ZnSe(110) [F-43m] with a K₂HgO₂(001) [I4/mmm] overlayer | r2SCAN+rVV10 | work of separation 0.181 J/m² | shortest distance across 3.28 Å | interface dipole -0.458 eV
P42/nmc ZrO2(100) on I-42d CaGeN2(001), fit 2 | r2SCAN+rVV10 | work of separation 1.96 J/m² | shortest distance across 1.85 Å | interface dipole 0.796 eV
PtTe2 on BiI3 | HSE06 with r2SCAN's spin-orbit shift (remark: unreliable, as it has next to no gap) | theoretical lower sheet's gap 2.16 eV | theoretical upper sheet's gap 0.646 eV
InP(110) [F-43m] on top of AlInP₂(100) [P-4m2] [zincblende (110)] | r2SCAN+rVV10 with HSE06 band edges | valence offset (film less substrate) 0.265 eV | conduction offset (film less substrate) -0.540 eV